Simulation summary

Within vdW-DF2, a (10-10) film of AuZnGa (about 12 Å thick (on the ordered crystal's own axes), with Cu for the outermost Au) is found to have an electron work function of 4.36 eV.

The (112̄0) face of TaHfN₂ (space group P6̄m2) (thickness t = 4.5 Å) was studied in PBE, where its electronic DOS in a window of about ±0.2 eV centered on the Fermi energy equals 0.697 states/eV per atom.

Within MACE-MPA-0 (machine-learned potential), a V_Be⁰ center (site 1 of 5) in Be₅O₄S (space group R3m) (relative to the pure elements, supercell of 40 atoms) is found to have a defect formation energy of 4.42 eV.

Within PBE, a N_C center in VTaC (space group P3m1) (1 in every 9 substituted) is found to have an electronic DOS in a window of about ±0.4 eV centered on the Fermi energy of 0.483 states/eV per atom.

ThNi2B2C (space group Fmmm) was studied in SevenNet-0 (machine-learned potential), where its cell volume per atom equals 11.6 Å³ per atom.

Within PBE, In₂Al₂PAs₂Sb (space group Pmm2) is found to have an average bond length from Al to its 4 closest atoms of 2.536 angstrom.

Within PET-MAD-S 1.6+D3(BJ) (machine-learned potential), Zn₂Hg₂BeTe₅ (space group R3m) is found to have a K_0 of 47 GPa.

Within PBE+rVV10L, HfZrC2 (space group P4/mmm) is found to have a cell volume per atom of 12.7 Å³ per atom.

Within r2SCAN, a neutral Sn vacancy in SnSi3 (space group Pmn21) (32-atom cell) is found to have a mean radial displacement of the defect's first coordination shell (positive outward) of -0.311 angstrom and a maximum host-atom displacement of 0.650 angstrom.

The (010) surface of NaBiS2 (space group Fdd2) (8.7 Å film) was studied in PBEsol, where its electron affinity equals 3.93 eV.

Within SevenNet-l3i5 (machine-learned potential), the (110) surface of Nb2Cr2CN (space group P4mm) (8.6 Å film) is found to have a surface formation energy of 1.96 J m⁻².

A V_O⁰ center (site 4 of 5) in In₂GeSiO₇ (space group Cm) (relative to the pure elements, supercell of 33 atoms) was studied in revPBE (remark: doubtful: it includes the strain energy of another functional's geometry), where its defect formation energy equals 4.68 eV.